Compound & Symmetry & System & Method & Result \\
\hline
tetragonal Y$_{4}$As$_{2}$O & I4/mmm, tetragonal & - & r2SCAN & volume per atom 21.9 Å3/atom \\
trigonal Cu$_{15}$Te$_{8}$ & P3m1, trigonal & temperature: 800 & PET-MAD, by heating in classical dynamics & temperature of the first symmetry change of the time-averaged structure in molecular dynamics with a universal interatomic potential 100 K \\
Nb3C2 & C2/m & (201) surface & r2SCAN & workfunction 3.20 eV \\
orthorhombic strontium dihydroxide & Pnma, orthorhombic & (0 0 1) surface plane & r2SCAN+rVV10 & surface energy per unit area 0.54 J/m^2 \\
triclinic Y$_{7}$Mn$_{8}$SbTe$_{8}$O$_{48}$ & P$\bar{1}$, triclinic & element: Sb & harmonic phonons (r2SCAN+U, with PBEsol+U's Born charges) & single-axis r.m.s. atomic displacement √⟨u²⟩ of Sb at T = 0 K (r2SCAN with Hubbard U) 0.0416 angstrom; single-axis r.m.s. atomic displacement √⟨u²⟩ of Sb at T = 298 K (r2SCAN with Hubbard U) 0.103 angstrom \\
tetragonal LaZrPt & P4/nmm, tetragonal & neutral Zr vacancy & r2SCAN & change in total supercell magnetisation on introducing a vacancy 0.00 Bohr magnetons \\
La2WO4(TeO3)2 & C2/c & (100) surface & r2SCAN & ΔE$_{ads}$ of undissociated H$_{2}$ at the r²SCAN level -0.10 eV \\
Sc2ZrTe4 & C2/m & - & r2SCAN & magnetic moment 0.00 Bohr magnetons per atom \\